Simulation summary

| Crystal | Symmetry | System | Method | Remark | Surface energy per unit area [J/m^2] |
|---|---|---|---|---|---|
| CaHfSb2 | R-3m | (10-14) surface | DFT (r2SCAN) | - | 0.53 |
| PrAg8Al4 | I4/mmm | (310) surface | DFT (r2SCAN) | - | 1.20 |
| Cd4TeS3 | R3m | (11-23) surface | DFT (r2SCAN) | - | 0.45 |
| UHfNb2C4 | R3m | (01-18) surface | DFT (r2SCAN) | - | 1.53 |
| Hf2ReCu | Fm-3m | (110) surface | DFT (r2SCAN) | - | 2.17 |
| Sr3WO6 | P21/c | (011) surface | DFT (r2SCAN) | - | 1.08 |
| NbNi2 | Fd-3m | (311) surface | DFT (r2SCAN) | - | 2.55 |
| La2MgNi2 | P4/mbm | (101) surface, no spin | DFT (r2SCAN) | - | 0.96 |
| Fe5AlSi4 | P4/mmm | (110) surface, no spin | DFT (PBEsol) | - | 2.34 |
| Y16TaMo15O48 | P-1 | (121) surface | r²SCAN+U | may be polar | 1.45 |
| Cu2InBS4 | I-42m | (001) surface | DFT (r2SCAN) | - | 0.54 |
| Pt7Ge(SO4)8 | P-1 | (101) surface | DFT (r2SCAN) | - | 0.46 |
| La2NI2 | R-3m | (0001) surface | r²SCAN+rVV10 | - | 0.13 |
| Hf3Ge | P42/n | (210) surface | r²SCAN+rVV10 | - | 2.27 |
| RbMo3Te3 | P63/m | (21-30) surface | RPBE | perhaps lowered by a distortion | 0.11 |
| Sc4HfN5 | C2/m | (31-2) surface | DFT (r2SCAN) | - | 1.47 |
| CsCl-type RuSi | Pm-3m | (110) surface | r²SCAN+rVV10 | - | 2.01 |
| Ba24MnZr5O36 | P-3 | (11-20) surface | DFT (r2SCAN) | - | 0.65 |
| AgBi3 | Imm2 | (121) surface | r²SCAN+D4 | - | 0.40 |
| orthorhombic perovskite YCoO3 | - | (301) surface, no spin | r²SCAN+rVV10 | may be polar | 2.18 |
| Ru4AlGe3 | P4/mmm | (104) surface | DFT (r2SCAN) | - | 1.72 |
| La2Cu2Al | P4/mbm | (210) surface | r²SCAN+rVV10 | - | 1.21 |
| Ag8In7TcTe8Se8 | C2 | (100) surface | DFT (r2SCAN) | - | 0.39 |
| MgCu6Al6 | Immm | (110) surface | DFT (r2SCAN) | - | 1.34 |